DFT results

C18H10Cl2N2O4 (P21/c) / r²SCAN+rVV10 / mean Bader atomic volume of carbon: 9.0 Å^3 / mean Bader atomic volume of hydrogen: 5.0 Å^3 / mean Bader atomic volume of oxygen: 16.9 Å^3 / mean Bader atomic volume of nitrogen: 14.1 Å^3 / mean Bader atomic volume of chlorine: 27.0 Å^3
Ba₄NaSb₃O₁₂ (No. 229) / r2SCAN / per-atom electron population of the occupied Ba(5p) states: 5.9 / Ba 5p-band center vs. VBM (occupied states): -10.31 eV / per-atom electron population of the occupied Sb(5s) states: 0.7 / Sb 5s-band center vs. VBM (occupied states): -7.65 eV / per-atom electron population of the occupied Sb(5p) states: 1.1 / Sb 5p-band center vs. VBM (occupied states): -4.36 eV
spinel Hf₂CuS₄ / r2SCAN / CIE L*: 66 / a* coordinate in CIELAB color space: -4 / CIELAB b*: 3 / C*: 5
AlCoO₃ (No. 148) / r²SCAN+U / E_f: -2.3 eV/atom